Calculated properties

[DFT-HSE06] ordered Mg0.5Zn0.5GeO3 (Cm) (remark: doubtful: it includes the strain energy of another functional's geometry): energy of mixing ΔE_mix (reference states: MgGeO3 and ZnGeO3, both in space group C2/m) = 0.243 meV/atom